First-principles data

crystal, case, theory, remark, surface stress along the 4.77 Å cell edge (tensile positive) [N/m], surface stress perpendicular to the 4.77 Å cell edge (tensile positive) [N/m], abs. shear surface stress (along the 4.77 Å cell axis) [N/m]
5-cation-layer free-standing (100) slab of α-PbO₂-structured GeO₂ (Pbcn), "hkl relative to a 4.3 Å × 5.3 Å × 4.8 Å cell, unpassivated", r²SCAN+rVV10, not checked against measurements, -4.26, -1.64, 0.00